First-principles data

ωB97X-D3(BJ) gives the reactant complex of the gas-phase ligand exchange SiH3N(CH3)2 + Al(C2H5)3 → SiH2(CH2CH3)(N(CH3)2) + AlH(C2H5)2 (spin multiplicity 1) a Si-H distance (bond that the reaction breaks) of 1.48 Å, a Si-H Mayer bond order (bond that the reaction breaks) of 0.95, a Al-C distance (bond that the reaction breaks) of 1.99 Å, a Al-C Mayer bond order (bond that the reaction breaks) of 1.03, a Si-C distance (bond that the reaction forms) of 3.41 Å and a Si-C Mayer bond order (bond that the reaction forms) of 0.00.